- orthorhombic K$_2$CdZnP$_2$ (Pmma, No. 51), temperature: 300: Boltzmann equation in PET-MAD, on a structure that the potential relaxed and DFT didn't share of the lattice thermal conductivity that is tunnelling between modes at 300 K by the Boltzmann equation in a learned potential 3.14 %, share of the heat-carrying phonons' scattering that is by four-phonon collisions at 300 K by the Boltzmann equation in a learned potential 14.9 %, free path beyond which half of the heat is carried at 300 K by the Boltzmann equation in a learned potential 19.6 nm, lattice thermal conductivity along a at 300 K by the Boltzmann equation in a learned potential 1.59 W/(m K), lattice thermal conductivity along b at 300 K by the Boltzmann equation in a learned potential 4.84 W/(m K), lattice thermal conductivity along c at 300 K by the Boltzmann equation in a learned potential 4.18 W/(m K)